DFT results

monoclinic strontium gallate in P21/c, #14 by LDA -> ΔHf -2.53 eV per atom
PbB4O7 in Pmn21 by vdW-DF3-opt2 -> ΔHf -2.42 eV per atom [experiment: formation enthalpy -683 kcal/mol (polycrystal, 298 K, solution calorimetry)]
defect chalcopyrite mercury gallium selenide by GGA-PBE -> ΔHf -0.51 eV per atom
orthorhombic copper sulfate in Pnma, #62 by LDA -> ΔHf -1.35 eV per atom [experiment: formation enthalpy -183 kcal/mol]
rock-salt ThN in Fm-3m by GGA-PBE -> ΔHf -1.54 eV per atom [experiment: formation enthalpy -378.7 kJ/mol (cubic, 298 K)]
tetragonal copper indium telluride in I-42d, #122 by r²SCAN -> ΔHf -0.37 eV per atom [experiment: formation enthalpy -107.1 kJ/mol]
cubic yttrium scandium aluminum garnet in Ia-3d, #230 by BLYP -> ΔHf -3.59 eV per atom
tetragonal lanthanum oxytelluride in I4/mmm, #139 by vdW-DF3-opt2 -> ΔHf -3.16 eV per atom